DFT results

antipolar Pbca-Hf0.5Zr0.5O2 with 6.25% of the host cations replaced by boron and 1.56% of the oxygen sites left vacant to compensate, cell and ions relaxed to zero stress, single Hf15Zr15B2O63 SQS cell
functional: DFT-PBEsol
remark: not checked against measurements
computed band gap (counting any defect levels): 3.61 eV

anatase TiO2, (112) film at -1% biaxial strain, space group C2/c
functional: G0W0@PBEsol on r²SCAN+rVV10 geometries
remark: not checked against measurements
computed band gap: 3.86 eV

Zn/Zr co-doped zinc-blende GaN (4.17% Zn and 4.17% Zr, as fractions of cation sites), cell and ions relaxed to zero stress, single Ga44Zn2Zr2N48 SQS cell
functional: DFT (LDA)
remark: the same calculation in HSE06 missed its lab check
computed band gap (counting any defect levels): 1.44 eV

wurtzite-structure Al0.75Sc0.25N with 6.25% anion-site occupancy by oxygen and 2.08% charge-compensating metal-site vacancies, (0001) film, +3% biaxial strain, one Al35Sc12N45O3 SQS
functional: HSE06 on r²SCAN+rVV10 geometries
remark: this method missed its lab check
computed band gap (counting any defect levels): 4.32 eV

Ti-site-substituted TiO2 of α-PbO2 type containing 1 Hf per 8-formula-unit cell, fully relaxed, space group C2
functional: HSE06 on r²SCAN+rVV10 geometries
remark: not checked against measurements; the α-PbO2-type cell's phonons weren't tested
computed band gap: 4.37 eV

polar orthorhombic (Pca21) HfO2 with Te on 12.5% of the cation sites, stress-free, single Hf28Te4O64 special quasirandom structure, collective polarization reversal through the nonpolar tetragonal intermediate
functional: HSE06 on r²SCAN+rVV10 geometries
remark: the tetragonal structure is distorted
computed band gap (at the transition state): 4.45 eV

rs-MgO, (111)-oriented film under -2% biaxial strain, space group R-3m
functional: DD-PBE0 on r²SCAN+rVV10 geometries
remark: not checked against measurements
computed band gap: 8.44 eV

TiO2:Ga,W (rutile, 2 Ga_Ti + 1 W_Ti in 8 f.u.), relaxed to zero stress, lowest-energy configuration sampled, SG C2
functional: HSE06 on r²SCAN+rVV10 geometries
remark: not checked against measurements
computed band gap: 3.41 eV

antipolar orthorhombic (Pbca) Hf0.5Zr0.5O2 with Ga on 3.12% of the cation sites and F on 1.56% of the anion sites, stress-free, one quasi-random Zr16Hf15GaO63F cell
functional: DFT-r2SCAN
remark: not checked against measurements
computed band gap (counting any defect levels): 4.43 eV

layered hexagonal (held flat) Al0.75Sc0.25N with Be on 4.17% of the cation sites and O on 4.17% of the anion sites, stress-free, one quasi-random Al34Sc12Be2N46O2 cell
functional: HSE06 on r²SCAN+rVV10 geometries
remark: this method missed its lab check
computed band gap (counting any defect levels): 3.13 eV

polar orthorhombic (Pca21) ZrO2 with Ge on 6.25% of the cation sites, (001) film at 0% biaxial strain, one quasi-random Zr30Ge2O64 cell, uniform polarization reversal with the polar and spacer layers swapping roles
functional: HSE06 on r²SCAN+rVV10 geometries
computed band gap (at the transition state): 5.68 eV

tetragonal ZrO2:Sn (P42/nmc, Sn at 3.12% of cations), cell and ions relaxed to zero stress, single Zr31SnO64 SQS cell
functional: DFT-HSE06
remark: not checked against measurements
computed band gap (counting any defect levels): 5.79 eV

defective monoclinic ZrO2 (P21/c) containing non-charge-compensated O vacancies, 4.69% of O sites, Zr32O61 cell at its equilibrium lattice parameters
functional: DFT-HSE06
remark: not checked against measurements
computed band gap (counting any defect levels): 1.50 eV

magnesium-doped wurtzite ZnO (50% of cation sites), (0001) film, -2% biaxial strain, Zn24Mg24O48 SQS cell, homogeneous polarization switching via the h-BN-like structure
functional: HSE06 on r²SCAN+rVV10 geometries
computed band gap (at the transition state): 4.19 eV

Gd-substituted polar orthorhombic ZrO2 with Gd on 6.25% of cation sites and 1.56% of the O sites vacant to compensate it, (001) film, +3% biaxial strain, one Zr30Gd2O63 SQS
functional: HSE06 on r²SCAN+rVV10 geometries
remark: not checked against measurements; 4f levels left out
computed band gap (counting any defect levels): 4.95 eV

monoclinic (P21/c) HfO2 with Zr on 50% of the cation sites, with the dopants filling adjacent cation planes in turn, normal to the polar phase's a axis, stress-free, Hf16Zr16O64 cell
functional: HSE06 on r²SCAN+rVV10 geometries
computed band gap (counting any defect levels): 5.30 eV

parallel heterobilayer of SnS2 on HfS2 with AbC AbC stacking, stacking listed bottom to top, anions in uppercase, layers strained to a common in-plane lattice constant
functional: HSE06 on r²SCAN+rVV10 geometries
remark: not checked against measurements
computed band gap: 2.04 eV

Ca-substituted perovskite SrZrO3 (4 Ca on Sr sites per 8 formula units), one quasi-random cell, stress-free, space group Pm
functional: DFT (LDA)
remark: not checked against measurements
computed band gap: 3.92 eV

magnesium- and tantalum-codoped wurtzite GaN, with 4.17% and 2.08% of cation sites occupied, respectively, cell and ions relaxed to zero stress, single Ga45Mg2TaN48 SQS cell
functional: DFT-HSE06
remark: this method missed its lab check
computed band gap (counting any defect levels): 3.16 eV

CaTiO3 perovskite (2 Nb_Ti + 1 Ca vacancy per 8 f.u.), relaxed to zero stress, lowest-energy configuration sampled, SG P1
functional: DD-PBE0 on r²SCAN+rVV10 geometries
remark: not checked against measurements
computed band gap: 3.84 eV

rutile TiO2 with 2 Al for Ti and 1 O vacancy in 8 formula units, lowest arrangement found, (101) film strained 50% of the way to the lattice of SnO2, space group P1
functional: HSE06 on r²SCAN+rVV10 geometries
remark: not checked against measurements
computed band gap: 3.77 eV

polar orthorhombic (Pca21) Hf0.5Zr0.5O2 with Ni on 9.38% of the cation sites and compensating vacancies on 4.69% of the O sites, stress-free, one quasi-random Zr15Hf14Ni3O61 cell
functional: HSE06 on r²SCAN+rVV10 geometries
remark: not checked against measurements
computed band gap (counting any defect levels): 3.97 eV

GaN:B (16.7 cat%), layered hexagonal structure with the layers fixed flat, Ga40B8N48 SQS supercell, one configuration, coherent with wurtzite (0001) at -1% biaxial strain
functional: HSE06 on r²SCAN+rVV10 geometries
remark: this method missed its lab check
computed band gap (counting any defect levels): 3.39 eV

cubic rocksalt (B1) Al0.75Sc0.25N doped with zirconium on 6.25% of the cation sites, charge-balanced by vacancies on 2.08% of the cation sites, cell and ions relaxed to zero stress, single Al32Sc12Zr3N48 SQS cell
functional: HSE06 on r²SCAN+rVV10 geometries
remark: this method missed its lab check
computed band gap (counting any defect levels): 2.13 eV